- rutile stannic oxide, Pt substituting for Sn, charge +1, spin 1/2, about D2h symmetry, nucleus: Pt with 6 O at 1.94 to 2.00 Å, part of the defect and with the most spin: DD-PBE0 on HSE06 geometries (remark: transition-metal guests' couplings missed their lab check; the orbital term is left out, and may be large) axial ¹⁹⁵Pt hyperfine coupling b (A∥ = a + 2b) -203 MHz
- zinc-blende GaAs [F-43m], Pt on Ga's site, charge +1, spin 1, about Cs symmetry, nucleus: Pt with 4 As at 2.42 to 2.44 Å, part of the defect and with the most spin: PBEsol on HSE06 geometries (remark: transition-metal guests' couplings missed their lab check; the ground state is unsure; sensitive to the k-mesh; the orbital term is left out, and may be large) axial ¹⁹⁵Pt hyperfine coupling b (A∥ = a + 2b) -80.7 MHz
- GaP (gallium(III) phosphide), Pt substituting for Ga, charge -2, spin 1/2, about Cs symmetry, nucleus: Pt with 4 P at 2.32 to 2.33 Å, part of the defect and with the most spin: PBEsol on HSE06 geometries (remark: transition-metal guests' couplings missed their lab check; the orbital term is left out, and may be large) axial ¹⁹⁵Pt hyperfine coupling b (A∥ = a + 2b) 226 MHz